Crystal & System & Method & Remark & Result \\
\hline
amorphous gallium zinc oxide with an atomic Ga:Zn ratio of 1:1 & O atom (bonded to 1 Ga and 3 Zn; 3.15 Å from the defect) at an O vacancy with one H 2.8 Å away (charge -1; as H on metal; the missing O was bonded to 2 Ga and 1 Zn; the metals nearest to the vacant site are Ga at 1.5 Å, Zn at 1.9 Å, Ga at 2.1 Å, Zn at 3.3 Å and Ga at 3.4 Å) & r2SCAN & such values missed their lab check; a learned potential made the glass; metals trap two of the electrons & quadrupole coupling C_Q of ¹⁷O -3.76 MHz; field-gradient asymmetry η 0.65 \\
elementary step SiFI* + * → SiF* + I* on Mo$_5$Si$_3$(110) with Si termination & - & rev-vdW-DF2 & not checked against measurements & reaction energy (each species adsorbed separately) -0.58 eV \\
near-interface interstitial H atom in the SiO$_2$-on-GaN(1-100) stack & d = 0.1 Å from interface 1 into a-SiO$_2$, bonding: 1 O (q = +1), 1 Si (q = -1) & TASK & one site in one model; shallow levels aren't counted; its depth differs with its charge & stable charge with the Fermi level at the VBM of GaN 1 e; stable charge with the Fermi level at the CBM of GaN -1 e \\
otherwise clean AlN(10-10) & reaction Cl* + H* → HCl(g) (recombinative desorption) at two top atoms that face each other across a trough (Al-Cl and N-H), simulation box cross-sectional area: 1.23 nm2 & r2SCAN+rVV10 & not checked against measurements & reaction energy (to the separated products) 3.30 eV \\